Calculated properties

Formula	Symmetry	Functional	Remark	Result
trigonal AuAg<sub>2</sub>InSn<sub>4</sub>	P-3m1	MACE-MPA-0 (machine-learned potential)	-	G<sub>H</sub> 9.41 GPa; aggregate Young's modulus Y (VRH) 26.57 GPa; C<sub>11</sub> 60.50 GPa; C<sub>12</sub> 50.52 GPa; C<sub>13</sub> 40.88 GPa; C<sub>33</sub> 67.87 GPa
orthorhombic LaBi<sub>2</sub>	Pnma	SevenNet-l3i5 (machine-learned potential)	-	G<sub>H</sub> 13.20 GPa; aggregate Young's modulus Y (VRH) 36.44 GPa; ΔE relative to Cmcm 8.34 meV atom⁻¹; VRH Poisson's ratio 0.380; longitudinal wave velocity of the polycrystalline aggregate 2.675 km/s; S-wave velocity of the polycrystalline material 1.177 km/s
CaPdMn	Imma	SevenNet-0 (machine-learned potential)	not the ground state	G<sub>H</sub> 24.38 GPa; aggregate Young's modulus Y (VRH) 65.65 GPa; VRH Poisson's ratio 0.346; longitudinal wave velocity of the polycrystalline aggregate 4.307 km/s; S-wave velocity of the polycrystalline material 2.087 km/s; θ<sub>D</sub>^el 257.6 K
rhombohedral Ga<sub>2</sub>Al<sub>5</sub>P<sub>7</sub>	R3m	SevenNet-l3i5+D3(BJ) (machine-learned potential)	-	G<sub>H</sub> 41.43 GPa; aggregate Young's modulus Y (VRH) 107.9 GPa; C<sub>11</sub> 156.1 GPa; C<sub>12</sub> 63.11 GPa; C<sub>13</sub> 52.31 GPa; C<sub>33</sub> 168.3 GPa